When CoSi(100) [P213] on a WP2(021) [Cmc21] substrate, lattice match 3 is calculated with r2SCAN+rVV10, the ideal work of separation is 2.16 J m⁻², the shortest distance across the interface is 2.09 angstrom and the contact potential difference is -0.814 eV.

We ran r2SCAN+rVV10 on MgAs4(101) [P41212] on an AgAlS2(110) [I-42d] substrate, lattice match 2 and found that its ideal work of separation is 0.860 J m⁻², its shortest distance across the interface is 2.31 angstrom and its interfacial dipole shift is -0.821 eV.

When CuInSe2(101) [I-42d] on an InGaSb2(100) [P-4m2] [zincblende (110)] substrate is calculated with r2SCAN+rVV10, the ideal work of separation is 0.684 J m⁻², the shortest distance across the interface is 2.67 angstrom and the interfacial dipole shift is 0.583 eV.

We ran r2SCAN+rVV10 on I-4 Ti3Ge(110) on C2/c Ta6S(001) and found that its ideal work of separation is 4.58 J m⁻², its shortest distance across the interface is 2.53 angstrom and its contact potential difference is 0.00351 eV.

When In(101) [I4/mmm] on a Cd(10-10) [P63/mmc] substrate, lattice match 3 is calculated with r2SCAN+rVV10, the ideal work of separation is 1.07 J m⁻², the shortest distance across the interface is 3.00 angstrom and the contact potential difference is -0.0474 eV.

We ran r2SCAN+rVV10 on Gd2BiO2(103) [I4/mmm] on an Y2BiO2(103) [I4/mmm] substrate and found that its ideal work of separation is 2.00 J m⁻², its shortest distance across the interface is 2.21 angstrom and its contact potential difference is 0.168 eV.

When Ca2ZnN2(001) [I4/mmm] on a Ba2ZrO4(001) [I4/mmm] substrate is calculated with r2SCAN+rVV10, the ideal work of separation is 1.16 J m⁻², the shortest distance across the interface is 2.23 angstrom and the interfacial dipole shift is 0.379 eV.

When Zr(10-11) [P63/mmc] on a CuSe2(010) [Pnnm] substrate is calculated with r2SCAN+rVV10, the ideal work of separation is 4.22 J m⁻², the shortest distance across the interface is 2.60 angstrom and the contact potential difference is -1.18 eV.